Simulation summary

compound & symmetry & method & elastic Debye temperature [K] \\
\hline
O5 Sr2 W1 & C2, #5 & DFT-PBEsol & 264.7 \\
C3 Nb2 Zr2 & C2/m, #12 & DFT-PBEsol & 615.5 \\
Ni2 V1 Zn1 & Cmmm, #65 & DFT-PBEsol & 484.4 \\
Ga4 La3 Pd4 & Immm, #71 & DFT-PBEsol & 198.5 \\
As7 P1 Sc3 Y5 & R3m, #160 & DFT-r2SCAN & 390.1 \\
Pd6Au5Ag & P2/m & DFT-PBEsol & 242.8 \\
Cr5 Mn1 & C2/m, #12 & DFT-PBEsol & 611.8 \\
Zr4CuAu3AlGa3 & R3m & DFT-r2SCAN & 316.1 \\
Ge1 Pb2 Se1 Te2 & C2/c, #15 & PET-OMAD-S (machine-learned potential) & 189.2 \\
C3 Ta2 Y2 & C2/m, #12 & DFT-PBEsol & 475.6 \\
Nb2 Pd2 Pt1 & Cmcm, #63 & SevenNet-0 (machine-learned potential) & 186.9 \\
Mo4 Ni1 W1 & P$\bar{1}$, #2 & DFT-r2SCAN & 381.0 \\